According to r²SCAN+rVV10, AlCl3 adsorbed on α-cristobalite SiO2(101) with 4.9 Si-H per nm² (coverage 0.61 per nm², intact) has a shortest Al_ads–O_surf bond distance of 1.98 Å and a largest change in aluminum-chlorine bond length on adsorption of 0.044 Å.